DFT results

Calculations on the reaction Ru(EtCp)2 → C14H17Ru* + H* (by C-H scission; Ru(EtCp)2 = bis(ethylcyclopentadienyl)ruthenium) at a full inhibitor layer of aniline (bound by aniline → C6H6N* + ½ H2; 2.0 per nm²) on bare W(110) (1.48 nm² cell, gas at 10 Pa) with transition-state theory on rev-vdW-DF2//r²SCAN+rVV10 (remark: not checked against measurements; with estimated vibrations) yield an Arrhenius activation energy at 250 °C, relative to the adsorbed state of 0.30 eV, a log10(k/s⁻¹) from the adsorbed state at 250 °C of 9.7, a log10 of the reverse rate constant in s⁻¹ at 250 °C of 5.1 and a log10 γ (γ = reaction probability per collision) at 250 °C of -0.6.
With transition-state theory on optB88-vdW//r²SCAN+rVV10, we obtain for the reaction MoO2Cl2 → MoO2Cl* + Cl* at a full inhibitor layer of ethanethiol (bound by EtSH → C2H5S* + ½ H2; 5.0 per nm²), less one molecule per cell, on bare (100) face of TiN (1.78 nm² cell, gas at 10 Pa) (remark: not checked against measurements; from a constrained structure, not a true saddle; its electronic state is in doubt; the inhibitors move aside, over an unknown barrier; with estimated vibrations) an Arrhenius activation energy at 400 °C, relative to the adsorbed state of 0.81 eV, a log10(k/s⁻¹) from the adsorbed state at 400 °C of 7.1 and a lg(r$_f$ / s⁻¹) per site, reverse reaction excluded, T = 400 °C of 4.2.